Simulation summary

| crystal | case | theory | remark | transition level above valence band of amorphous In3GaZn2O8 (+2/0) [eV] |
|---|---|---|---|---|
| a-HfO2/a-In3GaZn2O8 interface with a nearby oxygen vacancy | interface 1, depth 2.5 Å into a-In3GaZn2O8, CN(In) = 3, CN(Zn) = 1 | HISS | one site in one model; the glass itself may hold the carrier; a lower structure may be missing; the same calculation in HSE06 missed its lab check | 2.83 |